Calculated properties

t-HfO2, rhodium atom occupying a hafnium lattice site (Rh_Hf), 1 out of 8
functional: r2SCAN+rVV10
total spin magnetic moment of the cell: 1 μB
max. atomic spin moment ms: 0.727 μB